Within r²SCAN+U shifted to the HSE06 gap, La5MnO16Os3 (P-1) is found to have a static refractive index n(0) of 2.42, an optical permittivity ε_opt of 5.87, a real refractive index (589 nm) of 2.72, a birefringence Δn at long wavelengths of 0.208, a birefringence Δn at 589 nm of 0.358 and an optical absorption edge at 1 μm⁻¹ (direct transitions only) of 2.19 eV.
Ag2AlGeS4 (I-4) was studied in r²SCAN shifted to the HSE06 gap, where its static refractive index n(0) equals 3.04, its optical permittivity ε_opt equals 9.23, its real refractive index (589 nm) equals 3.43, its birefringence Δn at long wavelengths equals 0.429, its birefringence Δn at 589 nm equals 0.227 and its optical absorption edge at 1 μm⁻¹ (direct transitions only) equals 0.85 eV.